Crystal  Space group  System  Method  Remark  Ce site-projected magnetic moment inside the PAW augmentation sphere, defect charge 0 [Bohr magnetons]  Ce site-projected magnetic moment inside the PAW augmentation sphere, defect charge -1 [Bohr magnetons]  Ce site-projected magnetic moment inside the PAW augmentation sphere, defect charge -2 [Bohr magnetons]
Al₇BN₈  Cm  Ce-for-Al substitution (Ce_Al), an ordered alloy, on the 4b site with 4 N neighbours at a mean 1.90 Å  r2SCAN meta-GGA  the spin is unsure  0.91  1.12  0.93